When La₂ZnSb₄ (space group P4̄m2, no. 115) is calculated with DFT-r2SCAN, the calculated energy gap is 0.00 eV.
When TiW₂S₂Se₄ (space group P3m1, no. 156) is calculated with HSE06+D3(BJ), the calculated energy gap is 0.00 eV.
We ran DFT-HSE06 on SnS₂O₈ (space group C2/m, no. 12) (P = 3 GPa) and found that its calculated energy gap is 4.82 eV.
When YAgO₂ (space group P6₃/mmc, no. 194) is calculated with DFT-HSE06, the calculated energy gap is 4.00 eV.
We ran HSEsol on VSn2S5Se (space group P3m1) and found that its calculated energy gap is 0.00 eV.
When WOF₄ (space group C2/c, no. 15) (cell parameters taken from ReOF₄) is calculated with HISS, the calculated energy gap is 7.06 eV.
When CO₂ (space group Pbcn, no. 60) is calculated with DD-r²SCANH, the calculated energy gap is 11.93 eV.
When YSc₂AlN₄ (space group Pmmm, no. 47) is calculated with GW (G0W0@PBE), the calculated energy gap is 1.00 eV.
We ran DFT-PBEsol on Pd₃Pb₄ (space group R3̄m, no. 166) (cell parameters taken from Pd₃Sn₄) and found that its calculated energy gap is 0.00 eV.
We ran DD-r²SCANH on C₆H₂Cl₂O₄ (space group P2₁/c, no. 14) (-1% equibiaxial strain in (001)) and found that its calculated energy gap is 3.34 eV.
When C6H14N4O6 (space group P21/c) (+4.5% biaxial strain in the (100) plane) is calculated with SG4, the calculated energy gap is 3.08 eV.
Measurements on InGaO3 (β-Ga2O3 type, C2/m) find a band gap of 3.3 eV (approximate). When InGaO₃ (space group Cmc2₁, no. 36) is calculated with HSE06+D3, the calculated energy gap is 3.44 eV.
When Ti2ZrRuN4 (space group P-6m2) (at 9 GPa) is calculated with DFT-r2SCAN, the calculated energy gap is 0.00 eV.
We ran rev-vdW-DF2 on VHfTaSe₆ (space group R3, no. 146) and found that its calculated energy gap is 0.00 eV.
We ran DFT-HSE06 on Ti₃Te₄ (space group C2/m, no. 12) (P = 4.5 GPa) and found that its calculated energy gap is 0.00 eV.
We ran WC on Ag5GaAs (space group P4/mmm) and found that its calculated energy gap is 0.00 eV.